metal-insulator-metal stack (monoclinic HfO2(001), Ti3AlC(001) electrodes), O atom (bonded to 1 Si at 1.63 Å, 1 Hf at 2.04 Å and 1 Ti at 2.07 Å; bonded to the added Si; 2.0 Å into the monoclinic HfO2(001) from the electrode's outer plane) at Si on Hf's site (2.9 Å into the monoclinic HfO2(001) from the electrode's outer plane) in a stack / r2SCAN ΔSCF (remark: atoms' shifts narrowly missed their lab check; one small model of the interface; the stack's own moments are left out) / O 1s chemical shift relative to the same atom in the absence of the defect 1.07 eV
monoclinic gallium oxide, Be-Cl pair (Be(Ga)–Cl(O)), charge 0, on the Ga site with 4 O at 1.84 to 1.87 Å and the O site with 3 Ga at 1.84 to 1.94 Å, atom: O with 1 Be at 1.63 Å and 3 Ga at 2.04 to 2.06 Å, 1.6 Å from the defect / PBEsol ΔSCF on r2SCAN geometries (remark: such values missed their lab check) / O 1s core-level shift relative to the same site in the perfect crystal -0.36 eV / O 1s binding energy minus its site-averaged value in the defect-free lattice -0.25 eV
SiO2 on (001)-oriented Si0.75Ge0.25 strained to match the silicon lattice, O atom (bonded to 2 Si at 1.61 to 1.68 Å with an angle of 134°; 3.3 Å from the defect's centre; 0.8 Å into the amorphous SiO2 from the interface) at a Si dangling bond (backed by three Si) (charge -1; 0.5 Å into the Si0.75Ge0.25 from the interface) in a stack / r2SCAN ΔSCF on HSE06 geometries (remark: atoms' shifts narrowly missed their lab check; one small model of the interface; the alloy is an ordered stand-in) / O 1s chemical shift relative to the same atom in the absence of the defect -0.55 eV
monoclinic HfO2(010) sandwiched between Pt(111) electrodes, O atom (bonded to 4 Hf at 2.09 to 2.69 Å; 2.5 Å from the defect's centre; 4.3 Å into the monoclinic HfO2(010) from the electrode's outer plane) at interstitial F (1.9 Å into the monoclinic HfO2(010) from the electrode's outer plane) in a stack / r2SCAN ΔSCF (remark: atoms' shifts narrowly missed their lab check; one small model of the interface) / O 1s chemical shift relative to the same atom in the absence of the defect -0.26 eV
amorphous InGaZnO_x (In/Ga/Zn molar ratio 1/2/1), O atom (of a hydroxyl; neighbours Ga at 1.87 Å (which has 4 O), Zn at 2.10 Å (5 O); H at 0.985 Å; 0.98 Å from the defect) at interstitial H (charge +1; as a hydroxyl; nearest metals Ga at 2.4 Å, Ga at 2.8 Å, Ga at 2.8 Å, Zn at 2.8 Å and Ga at 2.9 Å) / HSE06 ΔSCF on r2SCAN geometries (remark: a learned potential made the glass; includes a lasting rearrangement of the glass; without the cell's charged background, about 0.2 eV higher per unit of positive charge) / O 1s binding energy relative to the average for oxygen in the defect-free film 1.20 eV
OH-terminated α-cristobalite SiO2(101) bearing 4.9 single Si–OH groups per square nanometer, O atom (in C6H16HfN2O; bonded to Hf; accepting 2 H bonds from O) of the adsorbed product of the step O-Hf(NEtMe)3* + O → O-HfO(NEtMe)2* + NEtMe (earlier: Hf(NEtMe)4 binds at O-H and loses NEtMe as HNEtMe), 0.61 nm⁻² coverage / PBEsol ΔSCF on r2SCAN+rVV10 geometries (remark: not checked against measurements; the product may have lower forms) / XPS chemical shift of O 1s vs. O bonded to 2 H in H2O(g) -4.80 eV
bare (0001)-oriented slab of hexagonal La2O3, surface O atom (bonded to H and 3 La; 0.5 Å above the adsorbate-free surface's top heavy atom) beside reacted H2S (split into SH (on La) and H (on O)), 0.83 nm⁻² coverage / r2SCAN ΔSCF on r2SCAN+rVV10 geometries (remark: its lab check passed, but had no case like this; the substrate's O line converged slowly; other products may be lower; a little less sure, as it converged slowly) / O 1s core-level shift with respect to the substrate line 2.91 eV / core-hole screening contribution to the O 1s BE shift relative to the substrate signal 1.43 eV
amorphous InGaZnO_x (In/Ga/Zn molar ratio 2/1/3), O atom (neighbours Ga at 1.87 Å (which has 4 O), Zn at 2.03 Å (4 O), In at 2.06 Å (3 O), Zn at 2.17 Å (4 O); 3.27 Å from the defect) at an O vacancy (charge +2; the missing O was bonded to 2 In and 2 Zn; nearest metals In at 2.4 Å, In at 2.4 Å, Zn at 2.6 Å, Zn at 3.4 Å and Zn at 3.5 Å) / LAK ΔSCF on r2SCAN geometries (remark: not checked against measurements; a learned potential made the glass; without the cell's charged background, about 0.2 eV higher per unit of positive charge) / O 1s binding energy relative to the average for oxygen in the defect-free film 1.16 eV